{"compound": "InGaZnO4 (R3m) with V on 11.1% of the Ga sites (1.4×10²¹ cm⁻³)", "system": "crystal with Ga and Zn in separate layers, periodic array of neutral dopants, at the undoped r2SCAN lattice, site symmetry m, no spin-orbit coupling", "method": "LAK on r2SCAN geometries", "remark": "not checked against measurements; another form is close in energy, and other methods may prefer it", "majority-channel V d-level centroid in the conduction band, E − E_VBM [eV]": 3.55, "low-energy edge of the majority-spin vanadium d level in the conduction band, referenced to the valence band top [eV]": 3.36, "upper edge of the majority-spin V d band in the conduction band, above the VBM [eV]": 3.62, "percent occupancy of the majority-spin V d resonant level in the conduction band [%]": 0.0, "V-projected weight of the spin-majority V d states in the conduction band [%]": 77}